[HSE06 hybrid DFT] RbInH4 [I41/a]: calculated E_g^dir = 5.47 eV, calculated E_g (with SOC) = 5.14 eV
[HSE06 hybrid DFT] Ga₄CO₄ [Cmc2₁, no. 36]: calculated E_g^dir = 4.20 eV, calculated E_g (with SOC) = 4.20 eV
[HSE06 hybrid DFT] Y₂PoSe₂ [Immm, no. 71]: calculated E_g^dir = 2.33 eV, calculated E_g (with SOC) = 1.52 eV, calculated minimum direct band gap with spin-orbit coupling = 2.07 eV
[HSE06 hybrid DFT] NaGdMgWO₆ [P2₁, no. 4]: calculated E_g^dir = 5.08 eV, calculated E_g (with SOC) = 4.91 eV
[HSE06 hybrid DFT] Rb₄CoO₄ [P1̄, no. 2]: calculated E_g^dir = 3.30 eV
[HSE06 hybrid DFT] KNaSc2Cl8 [P2/m]: calculated E_g^dir = 4.69 eV, calculated E_g (with SOC) = 4.67 eV
[r2SCAN meta-GGA] RbPb₂F₅ [Immm, no. 71]: calculated E_g^dir = 4.57 eV, calculated E_g (with SOC) = 4.06 eV
[HSE06 hybrid DFT] CsHoMgCl6 [P312] (remark: 4f levels left out): calculated E_g^dir = 6.83 eV
[HSE06 hybrid DFT] NaCuPS4 [I4/mcm]: calculated E_g^dir = 1.66 eV
[HSE06 hybrid DFT] Cu₂CdIn₂Se₅ [Cm, no. 8]: calculated E_g^dir = 0.61 eV, calculated E_g (with SOC) = 0.57 eV, calculated minimum direct band gap with spin-orbit coupling = 0.57 eV
[r2SCAN meta-GGA] PbNpF₆ [Fm3̄m, no. 225]: calculated E_g^dir = 2.09 eV, calculated E_g (with SOC) = 1.78 eV
[HSE06 hybrid DFT] LiCuTe [P4/nmm, no. 129]: calculated E_g^dir = 2.25 eV, calculated E_g (with SOC) = 1.82 eV, calculated minimum direct band gap with spin-orbit coupling = 2.02 eV
[HSE06 hybrid DFT] Ga2TeSe2 [Cc]: calculated E_g^dir = 1.15 eV, calculated E_g (with SOC) = 1.09 eV, calculated minimum direct band gap with spin-orbit coupling = 1.11 eV
[HSE06 hybrid DFT] barium zinc fluoride [Cmc2₁, no. 36]: calculated E_g^dir = 7.14 eV, calculated E_g (with SOC) = 7.13 eV
[HSE06 hybrid DFT] Ge2P2Se6 [Pc]: calculated E_g^dir = 2.30 eV, calculated E_g (with SOC) = 2.15 eV
[HSE06 hybrid DFT] CsCdP₃O₉ [Pnma, no. 62]: calculated E_g^dir = 6.58 eV, calculated E_g (with SOC) = 6.42 eV
[HSE06 hybrid DFT] MgFeSiO4 [Pnma]: calculated E_g^dir = 3.58 eV
[r2SCAN meta-GGA] RbOsF8 [P4/nmm]: calculated E_g^dir = 1.42 eV, calculated E_g (with SOC) = 1.36 eV
[r2SCAN+rVV10] Ba₄PSe₂Cl [P2/m, no. 10]: calculated E_g^dir = 0.79 eV
[r2SCAN meta-GGA] Cs₃PaF₈ [I4/mmm, no. 139]: calculated E_g^dir = 5.09 eV, calculated E_g (with SOC) = 4.85 eV
[HSE06 hybrid DFT] Ba2UNbO6 [C2/m]: calculated E_g^dir = 1.04 eV
[HSE06 hybrid DFT] MgHgSeS [R3m, no. 160]: calculated E_g^dir = 1.24 eV, calculated E_g (with SOC) = 1.12 eV, calculated minimum direct band gap with spin-orbit coupling = 1.12 eV
[HSE06 hybrid DFT] PbCrF₅ [C2/c, no. 15]: calculated E_g^dir = 4.95 eV, calculated E_g (with SOC) = 4.86 eV
[HSE06 hybrid DFT] Ba₂TeF₂ [I4/mmm, no. 139]: calculated E_g^dir = 3.22 eV, calculated E_g (with SOC) = 2.93 eV, calculated minimum direct band gap with spin-orbit coupling = 2.94 eV